Simulation summary

Compound; Symmetry; Functional; Remark; Energy of formation [eV per atom]
Cu₂HgSnTe₄; I4̄2m; PBEsol; -; -0.12
CsLiH2; R3m; r2SCAN; -; -0.10
In4P3Sb; Pmm2; rSCAN; doubtful: it includes the strain energy of another functional's geometry; -0.31
CuSnBi; F4̄3m; LDA; -; 0.09
Th₃Se₃H₃IBr₂; Cm; rVV10; -; -1.48
HfZrCO; P4/mmm; SCAN; doubtful: it includes the strain energy of another functional's geometry; -1.84
Ti₃Pt₃Pb₂Si; P3m1; LDA; doubtful: it includes the strain energy of another functional's geometry; -0.62
YNi₃Ga₂; Cmmm; LDA; doubtful: it includes the strain energy of another functional's geometry; -0.58
LaHBr₂; R3m; PET-MAD-S 1.6+D3(BJ) (machine-learned potential); -; -1.98
Pt4GaAl3; P4/mmm; PBEsol; -; -0.82
Pt3S4Se2; C2/m; HSE06+D3(BJ); -; -0.51
Bi₂S₂Se; Immm; r2SCAN+D4; -; -0.42
InRhF₆; R3̄; rev-vdW-DF2; -; -1.99
LaSrPdAg; Amm2; r2SCAN; -; -0.47
Sc₄SbS₄; I4/m; SCAN; -; -1.89
YZrCu; P4/nmm; r2SCAN; -; -0.12
Cs₄OBrI; I4mm; r2SCAN+D3(BJ)-ATM; -; -1.69
Nb5Ga; P2/m; r2SCAN+D3(BJ); -; -0.16
Sr2SiF8; C2/m; WC; -; -3.59
ordered In₀.₈Al₀.₂Sb; I4̄m2; r2SCAN; -; -0.24
ZnGa₂SnN₄; Pmm2; optPBE-vdW; -; -0.24
K₂Ti₂F₄BrCl₃; I4mm; r2SCAN; -; -2.77
Tl₂KGaF₆; Fm3̄m; LDA; doubtful: it includes the strain energy of another functional's geometry; -2.46
MoVAl₆; P4/mmm; PBEsol; -; -0.28